First-principles data

| Crystal | Symmetry | System | Method | Integrated spin density summed over all Li sites [electrons] | Integrated spin density summed over all Mg sites [electrons] | Integrated spin density summed over all O sites [electrons] |
|---|---|---|---|---|---|---|
| MgO | Fm-3m | Li on Mg's site next to a vacancy of O, charge 0, spin 1/2, about C4v symmetry | PBEsol on HSE06 geometries | 0.08 | 0.68 | 0.24 |